First-principles data

When TaMo<sub>2</sub>W<sub>3</sub> [P4/mmm] (lattice parameters set to TaNb<sub>2</sub>W<sub>3</sub> values) is calculated with r2SCAN, the bulk resistivity at room temperature is 6.9 μΩ cm.